Calculated properties

At the r²SCAN-D4//ωB97X-D3(BJ) level, the gas-phase ion-pair formation e⁻ + WCl5(NHtBu) → WCl5⁻ + NHtBu⁺ (rearranged) + e⁻ (remark: not checked against measurements) shows a thermodynamic threshold (T = 0 K) of 4.16 eV.
According to LC-ωPBE-D3(BJ)/SMD//B3LYP-D4, the reaction in water with reactants H3PO4 and AlCl2(AsH2)(H2O) and products P(O)(OH)2(OAlCl2(H2O)) and AsH3 (undissociated solutes at 1 mol L⁻¹ in pure water, no explicit solvent molecules) (remark: checked against only a few measurements) has a reaction free energy at 25 °C of -108.0 kJ/mol.
According to ωB97M-V//ωB97X-D3(BJ), gaseous Ru(SiCl3)Cl3 has a 2S+1 (ground state) of 1.
At the ωB97M-V/C-PCM//B3LYP-D4 level, the aqueous oxidation of the Al-P bond of AlCl2(H2O)-PH2 (a cluster model of AlP) by H2O2 (3 further explicit waters, etchant at 1 mol/L, multistep oxidation) (remark: this method missed its lab check; the change with temperature is unreliable; probably too high, as this functional overestimates saddles with a long O-O bond; the metal has fewer neighbors than in many solids, so may react far more easily than its film; the metal may hold too few waters; ωB97M-V's barriers on metals are below measured ones) shows a log10 of the reaction rate per bond in 1/s from the Eyring equation at 80 °C with 1 M etchant of 0.6.
At the PBEsol ΔSCF on r²SCAN+rVV10 geometries level, a C atom (bonded to 2 O and C) of intact adsorbed EtCOOH on hydroxylated anatase TiO2(001), with 4.7 terminal OH per nm² (coverage 0.78 per nm²) (remark: not checked against measurements; the real surface's full reconstruction is left out; less sure, as electrons probably drifted into a level that the hole pulls down) shows a carbon 1s core-level binding-energy shift relative to C bonded to 2 O and C in propanoic acid vapour of -0.43 eV.
At the r²SCAN molecular dynamics level, the recoil ejection of HfCl4 from the surface of initially clean amorphous HfO2 in which O is replaced by 2 Cl, 7.5 per square nanometre (outward normal recoil on the HfCl4 moiety as a whole, bridging ligands shared with neighbours included, surface coordination 2 Hf-Cl/1 Cl-Hf, Hf 1.39 Å down from the highest atom, 1.19 nm² surface cell, 0 K, 5.693 eV, one trajectory) (remark: a learned potential made the glass) shows a peak force opposing HfCl4 ejection of 2.19 eV/Å, an increase in HfCl4 height at maximum force F_max of 0.57 Å, a polar ejection angle θ of HfCl4 at the moment of escape of 40 deg, an in-plane translational energy of HfCl4 on leaving the surface of 0.63 eV, a rovibrational kinetic energy of HfCl4 as it clears the surface of 0.53 eV and a kinetic energy Ek of the slab as the HfCl4 comes free of the surface of 0.72 eV.
According to LC-ωPBE-D3(BJ)/SMD//B3LYP-D4, Ti–O bond cleavage by HCl in the titanium silicate cluster model Ti(OSiH3)2(OH)-OSiH3 in aqueous solution (microsolvated by 3 additional H2O, c(preassociated etchant) = 1 mol/L, entering ligand first adds to the metal center) (remark: this method missed its lab check; the metal has fewer neighbors than in many solids, so may react far more easily than its film; the metal may hold too few waters; ωB97M-V's barriers on metals are below measured ones; forms with a further bridge, which can be much lower, were left out) has an activation free energy at 25 °C (largest rise from the reactants or any earlier minimum, on or off the pathway) of 50.3 kJ/mol and a base-10 logarithm of the per-bond Eyring rate in s⁻¹ at 25 °C and a pre-associated etchant concentration of 1 mol L⁻¹ of 4.0.
According to r2SCAN meta-GGA, one Cl atom captured by the Si monovacancy in iridium monosilicide [Pnma] (6 Ir and 2 Si around Cl, counting Si vacancy formation relative to pure Si, Cl supplied by HCl with loss of H2) (remark: not checked against measurements) has a solution energy without ZPE correction of 4.71 eV and a solution energy E_sol including zero-point energy of 4.70 eV.
According to DD-r²SCAN + one-dimensional multiphonon theory with HSE06 coupling, the H_i-V_N associate in β-silicon nitride (N site in a shell of 3 Si, mean radius 1.74 Å, charge states -2 and -3 with net moments of 0 μB and 1 μB respectively) (remark: the repulsion is overstated; such values missed their lab check badly, and real capture can be far faster) has a direct nonradiative multiphonon electron capture cross section at T = 300 K, initial charge state -2 of 8.6e-21 cm².
At the PBE0-D3(BJ)//ωB97X-D3(BJ) level, the gas-phase addition Mo((CH3)3CN)2Cl2 + NH3 → Mo((CH3)3CNH)((CH3)3CN)(NH2)Cl2 (remark: not checked against measurements) shows a ΔH‡ (298 K, singlet path, vs. separated reactants) of 73.0 kJ/mol.
According to r²SCAN+rVV10, the band of the bend of SiH bonded to three Si (2 modes per cell) at the reacting site before the step Si-H* + SiPh(OMe)3 → Si-SiPh(OMe)2* + MeOH on (2×1)-reconstructed Si(100) surface with each dimer atom capped by a single H (cell area 1.2 nm²) (remark: not checked against measurements) has an infrared intensity I⊥ (per cell, field perpendicular to the surface plane) of 0.2 km/mol.
At the DFT-LDA level, Pca2_1 ZrO2:Sr with 3.12% Sr on the cation sublattice and 1.56% compensating plus 3.12% uncompensated V_O on the O sublattice (zero stress, single Zr31SrO61 SQS, single domain, axis 1 ∥ long axis, axis 3 ∥ P (fluorite reference)) (remark: not checked against measurements) shows a piezoelectric strain constant d33 of -5.9 pm/V, a piezoelectric strain constant d31 of 2.1 pm/V, a piezoelectric strain constant d32 of -3.3 pm/V, a piezoelectric strain constant d15 of -0.3 pm/V, a piezoelectric strain constant d24 of 9.5 pm/V and a substrate-clamped piezoelectric response d33,f along c of -6.26 pm/V.
At the RPBE//rev-vdW-DF2 level, the reaction CH2C* → CH2* + C* on Al/Cu-terminated η2-CuAl(001) (axes b < c < a) shows an activation energy from the adsorbed reactant of 2.12 eV.
According to HSE06 on r²SCAN geometries, carbon-doped c-BN (F-43m) (C on 3.12% of N sites, 2.7×10²¹ C atoms per cm³) (ordered neutral dopants, r2SCAN lattice parameters of the pristine host, site symmetry -43m, spin-orbit coupling neglected) (remark: not checked against measurements; another form is close in energy, and other methods may prefer it) has an εv − εF of 0.275 eV and a distance of the Fermi level below the bottom of the conduction band of 5.718 eV.
According to HSE06+rVV10 on r²SCAN+rVV10 geometries, Ca adatom on a free-standing 1T-HfS2 monolayer containing a single top-layer S vacancy (remark: the same calculation in r2SCAN+rVV10 missed its lab check) has a transition-state energy relative to the isolated atom, for passage through the sheet of -0.01 eV and an energy relative to an adatom on the pristine sheet at the transition state for passing through of 3.23 eV.
At the ωB97M-V/SMD//B3LYP-D4 level, the aqueous cleavage of the Ga-O bond of GaCl2(H2O)-OGa(OH)2(H2O) (a cluster model of Ga2O3) by HCl (3 further explicit waters, etchant at 1 mol/L, its parts already together, a path on which the metal first binds the new group) (remark: this method missed its lab check; includes the metal's uptake of water; the metal may hold too few waters; forms with a further bridge, which can be much lower, were left out) shows a reactant-complex free energy at 25 °C, referenced to the free reactants of -39.8 kJ/mol, an activation free energy from the separated reactants to the first transition state (Ga–Cl bond formation) at 25 °C of -5.9 kJ/mol, a Gibbs free energy of the intermediate (bond intact, new non-water ligand on the metal) relative to the separated reactants at 25 °C of -37.5 kJ/mol, a relative free energy of TS2 at 25 °C (Ga-O cleavage, separated reactants taken as zero) of -8.1 kJ/mol and a relative Gibbs energy of the post-reaction complex (25 °C, separated reactants as zero) of -23.2 kJ/mol.
At the CCSD(T)//ωB97X-D3(BJ) level, the gas-phase dissociative electron attachment e⁻ + GeH(NMe2)2 → GeH(NMe2)⁻ + NMe2 (remark: not checked against measurements) shows a thermodynamic threshold (T = 0 K) of 1.05 eV.
According to ωB97M-V/SMD//B3LYP-D4, intermediate 2 for water attack cleaving the Si–N bond of Si(NH2)2(OH)–NHSiH3, a cluster model of silicon nitride, in aqueous solution (1 further explicit water, in pure water, associative path; at this point: adduct) has a Si(central)–N(leaving) Wiberg index of 0.45, an intrinsic atomic orbital partial charge on the central silicon atom of 1.77 e and an IAO charge q(N) of the leaving atom of -0.97 e.
At the optB86b-vdW on r²SCAN geometries level, vacancy-assisted bismuth migration in titanium silicon carbide [P63/mmc] (substituting for Si, as a complex with a vacant Si site) (remark: the same calculation in r2SCAN missed its lab check; diffusion in real samples may be far faster) shows a diffusion activation energy at the equilibrium vacancy concentration, bulk Si reference of 2.97 eV.
At the rev-vdW-DF2 level, the reaction SiHCl3* → SiHCl2* + Cl* on Si-terminated C54-TiSi2(111) precovered with 13.2 F per nm² (1.36 nm² cell) (remark: this method missed its lab check on clean surfaces' barriers; the surface itself rearranges; the layer rearranges into a lower form than its reference; counts from the reactant's rearranged layer; the search may have missed a lower arrangement of the layer; may include a further rebuilding of the surface; the layer is metastable; further bonds break past the saddle) shows an activation energy from the adsorbed reactant of 2.66 eV.
According to HSE06 hybrid DFT, a Ga atom (bonded to 4 O at 1.83 to 1.90 Å; 3.0 Å from the defect's centre; 3.5 Å into the amorphous InGaZn4O7 from the interface) at an O vacancy (charge +2; 1.0 Å into the amorphous InGaZn4O7 from the interface) in a stack of a-Al2O3 on a-InGaZn4O7 (remark: one small model of the interface; includes a wider rearrangement of the stack) has an IAO partial charge on Ga in the ground state of 0.97 e.
According to harmonic transition-state theory on optB88-vdW//rev-vdW-DF2, SiCl3OC(CH3)(CHC(CH3)(O))(a) → SiCl2OC(CH3)(CHC(CH3)(O))(a) + Cl(a) on CoSi2 (110) with Co/Si termination (remark: the same calculation in rev-vdW-DF2 missed its lab check on barriers; DFT didn't follow the whole path) has a log10 of the reverse reaction rate per site in s⁻¹ at unit coverages and 300 °C of 0.8 and a log10 of the reactive sticking coefficient at 300 °C of 0.0.
At the RPBE//rev-vdW-DF2 level, the CHCCHCC* → CHCC* + CHC* step on a mixed Al/Co-terminated CoAl(110) slab carrying 6.6 co-adsorbed O per nm² (surface cell area 0.91 nm²) (remark: the layer rearranges into a higher form than its reference, and a lower one may exist; the barrier may be far too high, as the top wasn't joined to the reactant; no saddle, as the path falls straight to the products) shows an energy of the highest point on the proposed path relative to the adsorbed reactant of 1.30 eV and a highest energy on the proposed pathway, referenced to products adsorbed on separate slabs of 1.83 eV.
According to rev-vdW-DF2, the cleavage reaction Si2H6(a) → 2 SiH3(a) on the (CH3)3CN-covered Mo(110) facet (1.7 (CH3)3CN per square nanometre) (surface cell area 1.75 nm²) (remark: this method missed its lab check on clean surfaces' barriers; the path may rise further; only an estimate, as no saddle converged; further bonds break past the saddle) has a transition-state energy relative to the gas-phase reactant of 0.14 eV.
According to rev-vdW-DF2, CH3NCH2 at Al-terminated ZrAl3(110) (D0₂₃ phase) has a d_min(C–Al), adsorbate C to surface Al of 2.00 Å, a d_min(N–Al), adsorbate N to surface Al of 1.91 Å, a d_min(N–Zr), adsorbate N to surface Zr of 2.56 Å, a max. C-H bond length (adsorbate) of 1.11 Å and a max. C-N bond length (adsorbate) of 1.49 Å.
At the LDA on r²SCAN+rVV10 geometries level, a free-standing (100) film of 6 cation layers cut from polar orthorhombic (Pca21) ZrO2 (polar axis c, 1×2 cell, bare, doped with 1 Ce for Zr per 51 Å² cell, dopants in the middle layers) (remark: not checked against measurements; the doped film is only metastable) shows an energy of solution per Ce ion, fluorite CeO2 taken up, monoclinic ZrO2 given off of 0.488 eV per Ce and an absolute difference in vacuum-level step between the doped and undoped films of 0.05 eV.
According to rev-vdW-DF2, the elementary step HCOOH* → HCOO* + H* on the Ru(0001) surface precovered by 1.9 chd nm⁻² (1.59 nm² cell, chd: 1,3-cyclohexadiene) (remark: this method missed its lab check on clean surfaces' barriers) has an activation energy from the adsorbed reactant of 0.15 eV and a transition-state energy relative to the separately adsorbed products of 1.33 eV.
According to RPBE at r²SCAN's lattice, O on N's site next to O on N's site in BN [F-43m] (charge 0, Cs symmetry) has an average O–B bond length (3 bonds) for the defect O atom closer to its nearest B of 1.484 Å and a mean bond length d_O–B over 3 bonds of the defect O whose shortest bond to B is the longer of the two of 1.543 Å.
According to r2SCAN meta-GGA, As_O in PZT 50/50 [R3m] (at the 9b position, nearest neighbors 1 Zr, 1 Ti and 1 Pb, mean distance 2.19 Å) has a Bader charge of the As atom in charge state +7 of 2.11 e.
According to r²SCAN+rVV10, the reaction Hf-N + H2 → Hf-H + H-N of one molecule with one Hf-N bond in amorphous phase of Hf2Si2O5N2 (attack at the Hf of one HfO5N3 unit, 2.41 Å bond taken as typical, leaving N attached to 2 Si and 2 Hf at 90°, 97° and 129° to this bond) (remark: a learned potential made the glass) has a zero-point correction ΔE_ZPE for the intact molecule adjacent to the bond before reaction (vs. isolated molecule and pristine glass) of 0.18 eV.
At the TASK level, interstitial O near the a-ZrO2/a-SiO2 interface (on the amorphous ZrO2 side of interface 1 at 0.4 Å, 1 O + 1 Zr neighbours in the +2 state and 1 Si + 1 Zr in the -2 state) (remark: one site in one model; includes a wider rearrangement of the stack; not converged with the cell's size; the same calculation in HSE06 missed its lab check) shows a spacing of the (q/q−1) and (q+1/q) charge transition levels, U_eff = ε(q/q−1) − ε(q+1/q), at q = +1 of 1.25 eV, a spacing of the (q/q−1) and (q+1/q) charge transition levels, U_eff = ε(q/q−1) − ε(q+1/q), at q = 0 of -0.07 eV and a spacing of the (q/q−1) and (q+1/q) charge transition levels, U_eff = ε(q/q−1) − ε(q+1/q), at q = -1 of -0.32 eV.
At the r2SCAN meta-GGA level, crystalline Si3Ge (P-4m2) with 7.5×10²⁰ cm⁻³ of Tl impurities at 2.08% Si-site occupancy (ordered alloy, periodic neutral dopants, site beside 2 Si and 2 Ge, undoped r2SCAN lattice, site symmetry mm2) (remark: not checked against measurements; another form is close in energy, and other methods may prefer it) shows a spin-orbit correction to the Fermi level's depth below the valence band maximum of the undoped host with rigid bands at the same hole density of 0.036 eV.